{"formula": "α-cristobalite SiO2(101) at a surface fluorine density of 4.9 nm⁻²", "case": "etch step (*O)2SiF2 + Cl(g) → (*O)SiClF2 + *O• (Cl• breaking the Si-O back bond, from the Si side; once the site has reacted with 1 HF), in-plane supercell area: 1.63 nm2", "xc": "r2SCAN+rVV10", "remark": "this method missed its lab check on barriers; semilocal DFT tends to lower or remove radicals' barriers; without the halogen atom's spin-orbit coupling", "ΔE_TS (relative to the separated reactants) [eV]": 1.22}
{"formula": "polar orthorhombic hafnia", "sg": "Pca21, No. 29", "case": "nearest-neighbor Y_Hf–F_O pair, lowest-energy configuration for each charge state", "xc": "DFT-HSE06", "remark": "not checked against measurements", "ΔV_rel (q = -2, E_F = E_V) [Å³]": 11.1, "defect relaxation volume in charge state -2 at E_F = E_CBM [Å³]": 8.3, "strain derivative of the defect formation energy, dE_f/dε, for biaxial tension in the (001) plane, q = -2, E_F at the VBM [meV/%]": -112, "strain coefficient of the formation energy for uniaxial stress along [100], tension positive, charge state q = -2, E_F = VBM [meV/%]": -3}